Simulation summary

GGA-PBEsol gives NaBiW2O8 (C2/m) an E_f of -2.06 eV per atom.
MACE-MPA-0 (machine-learned potential) predicts that TiNbGe2Si2 (C2) has an E_f of -0.46 eV per atom.